## bare (111)B face of GaAs reconstructed with 2×2 periodicity, reaction PH3(g) → PH2* + H* (dissociative adsorption) at two atoms of one trimer (bare As and bare As), A = 1.66 nm² per surface cell
r²SCAN+rVV10 results
length of the new P-As bond in the product: 2.34 Å
length of the new H-As bond in the product: 1.53 Å